Computed values

- Ta3GeC [Cmcm]: DFT-PBE formation energy from the elements -0.5 eV atom⁻¹
- SnAgF8 [C2]: DFT-r2SCAN magnetic moment 0.0 μB/atom
- AgYKTe4 [P4/nmm]: r²SCAN+rVV10 atomic volume 30 Å^3/atom
- MnBaON [P31]: r²SCAN+rVV10 formation energy from the elements -1.6 eV atom⁻¹
- Fe2NaS3 [P21/m]: DFT-HSE06 calculated smallest direct gap 2.53 eV
- NaNi2MnO6 [C2]: r²SCAN+U atomic volume 12 Å^3/atom
- NiMo4SiB2 [I4/mcm]: DFT-PBE atomic volume 12 Å^3/atom
- Pd3K2Se4 [Fddd]: DFT-HSE06 calculated band gap Eg 1.5 eV
- BaMnS2O8 [P321]: DFT-r2SCAN calculated band gap Eg 4.3 eV
- cubic quadruple perovskite Mn7PbO12: DFT-r2SCAN D_calc 6.38 g/cm3, decomposition energy (negative if stable) 12 meV atom⁻¹, E_coh per atom 4.96 eV atom⁻¹, DOS at EF 0.13 per eV per atom
- ScAlS4H2 [P1]: G₀W₀@r²SCAN calculated difference between the direct and fundamental G0W0 band gaps without excitonic effects 0.10 eV
- NaNbSe2 [P63/mmc]: HSEsol calculated band gap Eg 0.9 eV
- Pb2AlTaO6 [Fm-3m]: DFT-r2SCAN bulk modulus B 192 GPa
- Pb3La5As [P63/mcm]: DFT-r2SCAN formation energy from the elements -1.1 eV atom⁻¹
- Th3UO8 [R-3m]: r²SCAN+U formation energy from the elements -4.1 eV atom⁻¹
- Ca3Ba2Sb3 [P63/mcm]: DFT-PBE magnetic moment 0.0 μB/atom
- V2Cr3CuS8 [Cm]: DFT-r2SCAN maximum magnetic moment on an individual atom 2.73 Bohr magnetons, magnetization 0.00 T, energy advantage of parallel spin alignment over the best alternative arrangement -18 meV per magnetic atom
- PtPdIrTh [Pmmm]: DFT-r2SCAN magnetic moment 0.0 μB/atom
- VTaN2 [P63/mmc]: DFT-r2SCAN atomic volume 10 Å^3/atom
- BiCaF7 [P21]: DFT-r2SCAN magnetic moment 0.0 μB/atom
- Cd2TeI2 [P3m1]: r²SCAN+rVV10 atomic volume 36 Å^3/atom
- Ga3Ir2Sc3 [P-6m2]: DFT-PBE atomic volume 18 Å^3/atom
- BaAgF4 [I4/mcm]: DFT-r2SCAN shear modulus μ 17 GPa, tensile modulus 47 GPa
- Na2FeO3 [Cmc21]: r²SCAN+U formation energy from the elements -1.5 eV atom⁻¹